## substrate-free HfO2 film 6 cation layers thick, cut parallel to the (101) plane of the tetragonal P42/nmc crystal, indexed on a 3.6 × 3.6 × 5.2 Å cell, bare, doped with 1 Al for Hf and 1 interstitial H per 45 Å² cell, dopants in the outermost cation layer
PBEsol on r2SCAN+rVV10 geometries results
remark: the same calculation in r2SCAN+rVV10 missed its lab check; includes the doped film's leaving its phase; the doped film is only metastable with the dopants in the middle
energy change on moving Al from the slab center to the given site (negative if downhill): -1.981 eV per Al

## a free-standing (-111) film of 6 cation layers cut from monoclinic (P21/c) ZrO2, bare, doped with 2 Al for Zr and 1 O vacancy per 44 Å² cell, dopants in the outermost cation layer
r2SCAN+rVV10 results
remark: this method missed its lab check; the doped film is only metastable with the dopants in the middle
energy change on moving Al from the slab center to the given site (negative if downhill): -0.672 eV per Al